{"compound": "monoclinic Y8CoAg2", "space_group": "Cm, No. 8", "method": "DFT-r2SCAN", "plasma frequency [eV]": 1.68, "rms Fermi velocity [×10⁵ m/s]": 2.04, "resistivity times mean free path [×10⁻¹⁶ Ω m²]": 38.2, "lowest plasma frequency [eV]": 1.31, "highest plasma frequency [eV]": 2.10, "resistivity times mean free path along best axis [×10⁻¹⁶ Ω m²]": 27.3}
{"compound": "tetragonal Ru2AuGa3", "space_group": "P4/mmm, No. 123", "method": "DFT-r2SCAN", "plasma frequency [eV]": 5.09, "rms Fermi velocity [×10⁵ m/s]": 7.48, "resistivity times mean free path [×10⁻¹⁶ Ω m²]": 14.9, "lowest plasma frequency [eV]": 4.02, "highest plasma frequency [eV]": 5.55, "resistivity times mean free path along best axis [×10⁻¹⁶ Ω m²]": 12.4}
{"compound": "orthorhombic V3AsN", "space_group": "Cmcm, No. 63", "method": "DFT-r2SCAN", "plasma frequency [eV]": 3.02, "rms Fermi velocity [×10⁵ m/s]": 2.68, "resistivity times mean free path [×10⁻¹⁶ Ω m²]": 15.0, "lowest plasma frequency [eV]": 2.83, "highest plasma frequency [eV]": 3.15, "resistivity times mean free path along best axis [×10⁻¹⁶ Ω m²]": 13.9}
{"compound": "Sc4MgAgAl2", "space_group": "R-3m", "method": "DFT-r2SCAN", "plasma frequency [eV]": 2.81, "rms Fermi velocity [×10⁵ m/s]": 2.84, "resistivity times mean free path [×10⁻¹⁶ Ω m²]": 19.2}